{"formula": "titanium silicide TiSi", "sg": "#65", "case": "(100) facet, 16.2 Å thin film", "xc": "DFT-PBEsol", "remark": "doubtful", "density of states within about 0.2 eV of the Fermi energy [states/eV per atom]": 0.581}
{"formula": "TaNbWMo", "sg": "F-43m", "case": "(110) surface, 6.8 Å film", "xc": "DFT-r2SCAN", "E_vac − EF [eV]": 4.7}